DFT results

AlN, complex formed by Be substituting for Al and a N vacancy defect, charge +1, spin 1/2, about Cs symmetry, nucleus: Al with 3 N at 1.82 to 1.83 Å, 3.45 Å from the atom with the most spin; HSE06 hybrid DFT (remark: the isotropic part lacks core polarization); isotropic ²⁷Al HFCC: 8.04 MHz; ²⁷Al dipolar hyperfine coupling b (A∥ = a_iso + 2b): 7.58 MHz
α-Al2O3 [R-3c], Os on Al's site, charge -2, spin 1/2, about C1 symmetry, nucleus: Al with 6 O at 1.74 to 2.05 Å, 3.53 Å from the atom with the most spin; DD-PBE0 on HSE06 geometries (remark: this charge is never the stable one; the isotropic part lacks core polarization); isotropic ²⁷Al HFCC: 4.63 MHz; ²⁷Al dipolar hyperfine coupling b (A∥ = a_iso + 2b): 0.81 MHz